Computed values

Calculations on rhombohedral AlB4N3P2 (space group R3m) with GFN1-xTB (tight binding) yield a mean atomic volume of 9.5 A^3/atom.
With CHGNet 0.3.0 (machine-learned potential), we obtain for tetragonal Zr5Ru3 (space group P4/mmm) (-0.75% strain applied along the [110] axis) (remark: without LO-TO splitting) a highest Γ-point phonon frequency of 171 1/cm.
Calculations on tetragonal CdZnGe2Bi4 (space group I-4) (-4.5% biaxial (001) strain at constant perpendicular cell length) with DFT-PBEsol (remark: without LO-TO splitting) yield a highest Γ-point phonon frequency of 210 1/cm.
Calculations on MgCdHg2Se4 (space group Cm) with DFT (r2SCAN) (remark: without LO-TO splitting) yield a highest Γ-point phonon frequency of 274 1/cm.
With PET-OMAD-S (machine-learned potential), we obtain for orthorhombic HfNiGe (space group Pnma) a G_VRH of 77.97 GPa, a Hill-averaged Young's modulus of 201.1 GPa, a Poisson's ratio (Voigt–Reuss–Hill average) of 0.289, a longitudinal sound velocity v_l (polycrystalline) of 4.786 km/s, an aggregate shear-wave velocity V_S of 2.606 km/s and a θ_D^el of 351.4 K.
Calculations on NaCaScF6 (space group P3) with SevenNet-0 (machine-learned potential) yield a G_VRH of 43.18 GPa, a Hill-averaged Young's modulus of 111.1 GPa, an elastic stiffness constant C11 of 146.1 GPa, an elastic stiffness constant C12 of 57.59 GPa, an elastic stiffness constant C13 of 60.69 GPa and an elastic stiffness constant C33 of 131.6 GPa.
Calculations on TiSi3C4 (space group R3m) with DFT-PBEsol yield a formation energy of -0.17 eV atom⁻¹.
Calculations on trigonal CaZn7O8 (space group P3m1) with rigid-ion Morse (force field) yield a lowest optical phonon frequency at Γ (imaginary shown as negative) of 89.13 1/cm.